DFT results

We ran r2SCAN on a Ba_Hf-Cu_i pair in monoclinic HfO2 (P21/c, no. 14) (charge state -1) (remark: such values missed their lab check, which had only other elements) and found that its initial-state Hf 4f core-level binding energy shift relative to the pristine crystal for an atom 2.7 Å from the defect center is -0.34 eV, its initial-state Hf 4f core-level binding energy shift relative to the pristine crystal for an atom 2.8 Å from the defect center is -0.24 eV and its initial-state Hf 4f core-level binding energy shift relative to the pristine crystal for an atom 3.1 Å from the defect center is -0.45 eV.

When Ta on Hf's site next to a vacancy of Hf in HfZrO4 (Pc) (polar orthorhombic phase, Hf and Zr in alternate (001) planes, charge -1) is calculated with r2SCAN (remark: such values missed their lab check, which had only other elements; the frozen core may make Hf's shifts 10 to 20% too large), the initial-state Hf 4f core-level binding energy shift relative to the pristine crystal for an atom 4.1 Å from the defect center is -0.45 eV and the initial-state Hf 4f core-level binding energy shift relative to the pristine crystal for an atom 5.6 Å from the defect center is -0.04 eV.